crystal	system	functional	remark	weakening of adsorption relative to the clean surface (positive if weaker) [eV]
CH3/Ru(0001) with 2.5 acac nm⁻² preadsorbed	1.59 nm² cell, acac: acetylacetonate	optB88-vdW//rev-vdW-DF2	the same calculation in rev-vdW-DF2 missed its lab check on clean surfaces; the clean surface's cell may differ in width	0.03